First-principles data

| crystal | system | theory | remark | E_ads before reaction (negative = bound) [eV] | E(product) − E(separated reactants) [eV] |
|---|---|---|---|---|---|
| otherwise hydrogen-covered germanium (110) surface | reaction AsH3(g) → AsH2* + H* (dissociative adsorption) at two bonded surface atoms (bare Ge and bare Ge), A = 1.36 nm² per surface cell | RPBE//r²SCAN+rVV10 | not checked against measurements | 0.02 | -0.93 |